Computed values

* PdAuSn₂(101̄0) slab in #164, 7.3-Å-thick slab: DFT (r2SCAN) (remark: doubtful: it includes the strain energy of another functional's geometry) surface energy 0.78 J m-2
* MgZnCd₄O₆ in #8: DFT (PBEsol) (remark: doubtful: the gap is so narrow that the bands may be inverted) hole conductivity effective mass (directional harmonic mean) 0.242 m_0
* Sn2PtS3Se3 in Cm: r2SCAN+rVV10 mean interlayer d-spacing 5.902 Å
* cubic dilithium sulfide(110) slab, 8.1-Å-thick slab: DFT (PBEsol) surface energy 0.57 J m-2
* O3-NaScO₂, neutral Va_O defect, 28-atom supercell, referenced to the pure elements: SevenNet-0 (machine-learned potential) ΔE_f 7.26 eV
* LaPd₂In in #194: DFT (PBE) DOS within ~0.2 eV of E_F 0.518 states/eV per atom
* HfZrTi₂Si₃Ge in #6: PET-OMAD-S (machine-learned potential) heat of formation -0.85 eV atom⁻¹
* ZrSnS4 in Imma, (110) surface, 5.1 Å film: HSE06@PBE calculated direct gap E_g,dir 1.922 eV
* germanium-I, neutral Geᵢ defect, 32-atom supercell, referenced to the pure elements: DFT (PBEsol) (remark: doubtful: it includes the strain energy of another functional's geometry) ΔE_f 3.16 eV
* KNaTaNbO₆ in #216: MACE-MPA-0+D3(BJ) (machine-learned potential) frequency of the highest optical mode at Γ in the computed cell 920.0 1/cm
* In₂GaAl₃Sb₆ in #8, Te_Sb defect (site 3 of 6), 5.56% Te doping: DFT (r2SCAN) lattice parameter a 14.86 Å, cell parameter along the b axis 4.458 Å, lattice constant c 12.65 Å, average distance from the dopant site to its 4 nearest neighbors 2.862 Å, relative change in volume per atom 1.060 %
* rock-salt TaC in Fm-3m, neutral H interstitial, 32-atom cell: DFT (PBEsol) max. displacement of host atoms 0.139 Å